First-principles data

PuB2C (space group R-3m) was studied in r2SCAN meta-GGA, where its unscreened plasma energy of free electrons equals 1.72 eV, its least unscreened plasma energy over polarisations equals 1.36 eV, its lowest plasmon equals 17.75 eV, its sunlight absorbed by an opaque piece equals 53 %, its daylight through a 10 nm film equals 30 % and its width of hyperbolic range equals 0.00 eV. Within r2SCAN shifted to the HSE06 gap, BaCuCrS3 (space group P21/m) is found to have a refractive index at 589 nm (at 20° from a) of 2.88, a refractive index at 589 nm (along b) of 3.14 and a refractive index at 589 nm (at 39° from c) of 3.35. Cr3SCl7 (space group P3m1) was studied in r2SCAN+U+rVV10, where its field gradient Vzz (Cr) equals -0.63 ×10²¹ V/m², its field gradient's asymmetry (Cr) equals 0.14, its quadrupole coupling size (Cr) equals 2.30 MHz, its highest NQR line (Cr) equals 1.15 MHz, its field gradient Vzz (S) equals -3.95 ×10²¹ V/m² and its field gradient's asymmetry (S) equals 0.00. Sr2RhIrO6 (space group C2/m) was studied in r2SCAN meta-GGA, where its elastic constant (C11) equals 218 GPa, its elastic constant (C12) equals 92.5 GPa, its elastic constant (C13) equals 132 GPa, its elastic constant (C22) equals 376 GPa, its elastic constant (C23) equals 76.1 GPa and its elastic constant (C33) equals 336 GPa. Within r2SCAN+U+rVV10, Hg3MnO2F6 (space group P-3m1) is found to have a formation energy of -1.70 eV/atom. Within r2SCAN meta-GGA, Zr3NbFe4 (space group P4/mmm) is found to have a largest spin moment within a sphere of 1.67 μB. C10H10O4S2 (space group P-1) was studied in r2SCAN+rVV10, where its energy above hull equals 164 meV/atom, its cohesive energy equals 4.89 eV/atom and its density equals 1.72 g/cm³. Within HSE06 hybrid DFT, SrY3V4O16 (space group P-4m2) is found to have a calculated band gap of 0.21 eV. La3Al2MoO9 (space group P-3m1) was studied in r2SCAN+U, where its largest spin moment within a sphere equals 1.56 μB. Y6CdSi2S14 (space group P3) was studied in r2SCAN shifted to the HSE06 gap, where its onset of direct absorption at 1 per μm equals 3.37 eV, its calculated onset above band gap equals 0.42 eV, its onset of direct absorption at 10 per μm equals 3.72 eV, its direct absorption at 589 nm equals 0.00 per μm and its efficiency of an ideal solar cell 0.5 μm thick by direct absorption equals 2.7 %. Within r2SCAN meta-GGA, ScMg2HfPd4 (space group R-3m) is found to have an elastic constant (C11) of 178 GPa, an elastic constant (C12) of 99.8 GPa, an elastic constant (C13) of 90.3 GPa, an elastic constant (C33) of 186 GPa, an elastic constant (C44) of 30.5 GPa and an elastic constant (C14) of -9.9 GPa. NiPdPtAl (space group Pmmm) was studied in r2SCAN meta-GGA (remark: metallic, and in good metals electrons carry most of the heat), where its bulk over shear modulus equals 2.36, its longitudinal sound speed equals 5.20 km/s, its transverse sound speed equals 2.71 km/s, its mean sound speed equals 3.03 km/s, its Debye temperature equals 379 K and its minimum lattice thermal conductivity equals 1.0 W/(m K). Within r2SCAN+rVV10, Cs2IrCl2F4 (space group I4/mmm) is found to have a mean Bader basin volume (Cs) of 34.0 Å³, a mean Bader basin volume (Ir) of 12.5 Å³, a mean Bader basin volume (Cl) of 28.8 Å³ and a mean Bader basin volume (F) of 15.1 Å³. Within r2SCAN+rVV10, Tl3Dy2SbTe6 (space group C2/m) is found to have a nearest neighbours (Sb–Te) of 3.07 Å, a nearest neighbours (Dy–Te) of 3.08 Å and a nearest neighbours (Tl–Te) of 3.41 Å. Within r2SCAN meta-GGA, Zr3Ni2RhZn3 (space group P-62m) is found to have an elastic constant (C11) of 214 GPa, an elastic constant (C12) of 127 GPa, an elastic constant (C13) of 124 GPa, an elastic constant (C33) of 157 GPa and an elastic constant (C44) of 66.3 GPa. Within r2SCAN meta-GGA, AlSiO3(OH) (space group P21/c) is found to have an energy above hull of 63 meV/atom, a cohesive energy of 5.80 eV/atom and a density of 3.70 g/cm³. In the lab, it shows a density of 3.84 g/cm³ (phase Egg).